First-principles data

Q: What does optB88-vdW//rev-vdW-DF2 give for Ir(111): BH₂OC(CF₃)(CHC(CF₃)(O))* -> BHOC(CF₃)(CHC(CF₃)(O))* + H* (remark: the same calculation in rev-vdW-DF2 missed its lab check; the saddle has no imaginary mode on a rigid slab; the barrier may be too low, as DFT didn't follow the whole path; the barrier may be far too high, as the path may not begin at the reactant's lowest pose)?
A: The energy of the activated complex relative to the reactant in the gas phase is -1.52 eV.